Calculated properties

- SiO2(101) (α-cristobalite, 4.9 Cl/nm²), etch step (*O)3SiCl + H2O(g) → (*O)2SiCl(OH) + *OH (H2O breaking the Si-O back bond), 1.63 nm² cell: HSE06-D3(BJ)//r2SCAN+rVV10 with a CCSD(T) cluster correction (remark: not checked against measurements) E_ads of the reactant (negative if bound) -0.18 eV, reaction energy from separated reactants to product 0.05 eV
- Ge(100)-(2×1), with one SH and one H on each dimer, and every SH on the same side of the row, reaction S-H* + ZnEt2 → S-ZnEt* + C2H6 (first ligand exchange), 1.28 nm² cell: HSE06-D3(BJ)//r2SCAN+rVV10 (remark: not checked against measurements) reactant adsorption energy (negative if bound) -0.73 eV, ΔE_rxn from the separated reactants to the separated products -1.89 eV, reaction energy at the most stable site found, from separated reactants to separated products -2.00 eV, product-complex energy relative to the separated reactants (products adsorbed, not yet desorbed) -2.14 eV, desorption energy E_des (gaseous product) 0.26 eV
- F-covered AlN(0001), 3 F per 4 top-layer Al, etch step *AlF + HCl(g) → *AlF-Cl + H (on 1 N), where Cl is shared with Al (HCl splitting its H-Cl bond), at a site with one Al that starts bonded to F at 1.67, N at 1.91, N at 1.93 and N at 1.93 Å, 1.00 nm² cell: rev-vdW-DF2//r2SCAN+rVV10 (remark: not checked against measurements; the polar slab has an unscreened field) E_ads of the reactant (negative if bound) -0.96 eV
- otherwise H-covered (0001) surface of 4H-SiC, reaction H(g) + Cl* → HCl(g) (abstraction by a radical) at a surface Si atom, a neighbouring Si bears H, 0.98 nm² cell: HSE06-D3(BJ)//r2SCAN+rVV10 (remark: not checked against measurements) reactant adsorption energy (negative if bound) -0.01 eV, ΔE_rxn from the separated reactants to the separated products 0.41 eV, product-complex energy relative to the separated reactants (products adsorbed, not yet desorbed) 0.23 eV, desorption energy E_des (gaseous product) 0.17 eV